compound	space group	case	functional	result	measured
KZnScTe3	#63	-	HSE	calculated band gap 1.77 eV	-
CaTiPd6	P4/mmm	-	r²SCAN	rigidity modulus 51 GPa; Young's modulus E 135 GPa	-
TiRh7	#225	-	r²SCAN	calculated band gap 0.00 eV	-
stannic sulfide (SnS2)	#227	Ga(Sn)	the study of a defect (r2SCAN, against HSE06's band edges, with one trapped carrier's self-interaction removed)	mid-gap defect formation energy in the most favourable chemical-potential limit 1.19 eV	-
Ag2HgSnTeSe3	#8	-	the study of doping limits (r2SCAN+rVV10, against HSE06's band edges)	n-type Fermi-level limit below EC -0.22 eV; p-type doping limit relative to the valence band maximum 0.12 eV; min(n-type doping limit below CBM, p-type doping limit above VBM) -0.22 eV	-
ordered GdI0.5Cl2.5	#6	-	r²SCAN	ΔHf -2.42 eV per atom	-
Ca3PbS4	Pmmm	-	the study of doping limits (r2SCAN+rVV10, against HSE06's band edges)	n-type Fermi-level limit below EC 1.02 eV; p-type doping limit relative to the valence band maximum -1.09 eV	-
Au2TeS	Cm	-	r²SCAN	r2SCAN electronic dielectric constant 12.32	-
Mg2SeS	P-4m2	-	r²SCAN	bulk modulus 54 GPa	-
Al4C2SeS	P21	-	HSE	calculated min. direct gap 3.34 eV; calculated E_gap with SO coupling 3.32 eV	-
3R-tantalum disulphide	#160	-	r2SCAN+rVV10	ΔHf -1.21 eV per atom	TaS2 (phase not stated): formation enthalpy = -354 kJ/mol (298.15 K)
MgNi6Si4	#166	-	r²SCAN	bulk modulus 183 GPa	-